Simulation summary

With HSEsol, we obtain for PdSn5 (Fmmm, orthorhombic) a density of electronic states g(E) within roughly 0.4 eV on either side of the Fermi level of 0.399 states/eV per atom.
With PBEsol, we obtain for a (101)-oriented film of Zr4GaSi (about 8 Å thick (on the ordered crystal's own axes), with Al for the outermost Ga) an average nearest-neighbor distance of 2.735 Å, a geometric thickness (center to center of the outermost atoms) of 6.718 Å and a shortest interatomic distance between a substituted site and the remainder of the film of 2.735 Å.
Calculations on Zn2ZrF8 (C2/m) with PBEsol yield a compression modulus of 70 GPa.
With r²SCAN, we obtain for the WRhPt (100) surface (I4mm, tetragonal) (11.0 Å film) a density of electronic states g(E) within roughly 0.2 eV on either side of the Fermi level of 0.824 states/eV per atom.
Calculations on the point defect Cu(Pt)^{0} in Pt2NiCu5 (Pmmm, orthorhombic) (32-atom cell, from the pure elements) with MACE-MPA-0 (machine-learned potential) yield a ΔE_f of 0.42 eV.
Calculations on a (110)-oriented film of WRu2Si (about 8 Å thick (on the ordered crystal's own axes)) with r²SCAN yield a density of electronic states g(E) within roughly 0.2 eV on either side of the Fermi level of 0.692 states/eV per atom.
Calculations on GaAl3As2Sb2 (Cm, monoclinic) with r²SCAN yield a calculated band gap of 0.89 eV.
With rVV10, we obtain for Zr2TaSe5Te (Cm) a mean atomic volume of 25.9 Å³ per atom.
Calculations on KNaSmTaO5 (P4/nmm, tetragonal) with HSE12 yield a calculated band gap of 0.00 eV.
Calculations on the (100) surface of Ga5As4Sb (I-4m2) (4.1 Å film) with HSE06 yield a calculated smallest direct gap of 1.657 eV.
With HSE06, we obtain for the Ti6In2O (10-10) surface (P-3m1, trigonal) (15.2 Å film) (remark: doubtful: it includes the strain energy of another functional's geometry) a surface energy per unit area of 1.79 J/m^2.
Calculations on the BaIrNiZn (11-20) surface (R3m, rhombohedral) (4.3 Å film) with r²SCAN yield a surface energy per unit area of 1.15 J/m^2.
With r2SCAN+D3(BJ)-ATM, we obtain for the point defect Bi(S) (site 3 of 3) in HfS3 (hafnium trisulfide) (P21/m, monoclinic) (1 in 24) a net μ_spin per cell of 1 μ_B and a largest local spin magnetic moment μ_spin of 0.287 μ_B.
Calculations on the point defect Hf(i)^{0} in HfSeTe (C2/m, monoclinic) (36-atom cell, from the pure elements) with PET-OMat-S (machine-learned potential) (remark: doubtful: it includes the strain energy of another functional's geometry) yield a ΔE_f of -0.69 eV.
With PET-MAD-S 1.6 (machine-learned potential), we obtain for Hf6TiN7 (R-3m, rhombohedral) a Voigt–Reuss–Hill shear modulus of 133.8 GPa, an isotropic Young's modulus in the Voigt–Reuss–Hill (VRH) scheme of 336.2 GPa, an elastic modulus C11 of 396.5 GPa, an elastic modulus C12 of 122.2 GPa, an elastic modulus C13 of 169.6 GPa and an elastic modulus C33 of 359.4 GPa.
Calculations on the point defect Ba(i)^{0} in BaSrPd2Ga2 (P-3m1, trigonal) (24-atom cell, from the pure elements) with r2SCAN-L (remark: doubtful: it includes the strain energy of another functional's geometry) yield a ΔE_f of 2.17 eV.
Calculations on the point defect Vac(Mo)^{0} in NbV2Mo (P4/mmm, tetragonal) (32-atom cell) with HSE06 yield a density of electronic states g(E) within roughly 0.4 eV on either side of the Fermi level of 0.970 states/eV per atom.
Calculations on the point defect Np(U) in K2UO4 (potassium uranate) (I4/mmm, tetragonal) (1 in 5) with HSE06 yield a calculated E_LUMO − E_HOMO of 3.752 eV, a net μ_spin per cell of 1 μ_B and a largest local spin magnetic moment μ_spin of 1.209 μ_B.
With rev-vdW-DF2, we obtain for the point defect V(Pt)^{0} in TiPtS2Se2 (Pm, monoclinic) (24-atom cell, from the pure elements) (remark: doubtful: it includes the strain energy of another functional's geometry) a ΔE_f of 2.28 eV.
Calculations on the (10-10) surface of AgCuNiSn (R-3m) (5.0 Å film) with HSE06 (remark: doubtful: it includes the strain energy of another functional's geometry) yield a surface energy per unit area of 0.97 J/m^2.
Calculations on a (11-20) slab of KAsF6 (potassium hexafluoroarsenate) (R-3m, rhombohedral) (7.5 Å film) with HISS yield an E_vac − E_VBM of 12.33 eV.
Calculations on the point defect V(Zr)^{0} (next to 4 C and 2 N) in Zr3Nb5C4N4 (P1, triclinic) (32-atom cell) with mTASK yield a density of electronic states g(E) within roughly 0.4 eV on either side of the Fermi level of 0.300 states/eV per atom.
With HSE06, we obtain for the point defect V(O)^{0} (site 3 of 7) in Rb2Ti6O13 (rubidium hexatitanate) (C2/m, monoclinic) (42-atom cell, from the pure elements) (remark: doubtful: it includes the strain energy of another functional's geometry) a ΔE_f of 5.76 eV.
With r²SCAN, we obtain for a neutral Bi vacancy (site 3 of 4) in SrLa2Bi9 (P4/mmm) (24-atom cell) an average outward movement of the atoms coordinating the defect site of -0.102 Å and a largest atomic shift in the host crystal of 0.296 Å.